Simulation summary

| Formula | Symmetry | System | Functional | Remark | Lowest optical phonon at the zone centre (negative if imaginary) [cm⁻¹] |
|---|---|---|---|---|---|
| CuPtCo4 | Pmm2 | - | EAM (force field) | - | 62.38 |
| NbLaP2 | R-3m | - | PET-MAD-S 1.6 (machine-learned potential) | - | 105.6 |
| GaCoMn | I4mm | - | PET-OMat-S (machine-learned potential) | - | 193.6 |
| rock-salt yttrium mononitride | Fm-3m | +1.6% biaxial (110) strain at constant perpendicular cell length | DFT (PBEsol) | - | 134.7 |
| alpha-magnesium pyrovanadate | - | under uniaxial strain of -2% in the [010] direction | PET-OMAD-S (machine-learned potential) | - | 109.9 |
| Ga2Al5N4Bi3 | R3m | - | PET-OMAD-S (machine-learned potential) | - | -26.91 |
| Al2CuCo | Cmme | - | hybrid DFT (HSE06) | - | 107.1 |
| CuScP2Se6 | P-31c | - | MACE-MPA-0+D3(BJ) (machine-learned potential) | - | -45.33 |
| UPTe | P4/nmm | - | SevenNet-l3i5 (machine-learned potential) | doubtful: it relaxed to a cell whose proportions differ from the given one's by over 8% | -57.56 |
| Al3Ga2As5 | Cm | - | DFT (PBEsol) | - | 69.20 |
| Cr6C5 | C2/m | - | DFT (r2SCAN) | - | 142.2 |
| In2O (indium(I) oxide) | - | ultrathin sheet | optB88-vdW | - | -91.37 |
| GaNb4O8 | F-43m | - | MACE-MPA-0 (machine-learned potential) | - | 70.98 |
| In3P2As | Immm | - | GFN1-xTB (tight binding) | - | 65.02 |
| ZnMg5Se3Te3 | P3m1 | - | PET-MAD-S 1.6 (machine-learned potential) | - | 21.12 |
| Sr2GaP2O8F2 | P21/c | - | DFT (PBEsol) | - | 58.29 |
| RuIrSr | Imma | - | DFT (PBEsol) | - | -96.09 |
| Ti5ZrC4 | P3m1 | - | MACE-MPA-0 (machine-learned potential) | - | -50.48 |
| CuLi2Au9 | Cmmm | - | DFT (PBEsol) | - | 53.52 |
| Hf3TiS2Se6 | P3m1 | - | MACE-MPA-0+D3(BJ) (machine-learned potential) | - | 13.37 |
| AlNaSi | P4/nmm | +2% biaxial (001) strain at constant perpendicular cell length | PET-OMat-S (machine-learned potential) | - | 109.4 |
| Cu4Pd3Rh | I4/mmm | - | DFT (PBEsol) | - | 89.66 |
| CoLiNa2H6 | P-3m1 | - | DFT (LDA) | - | 149.7 |
| Ga2Cu2La | P4/nmm | - | PET-OMat-S (machine-learned potential) | - | 35.05 |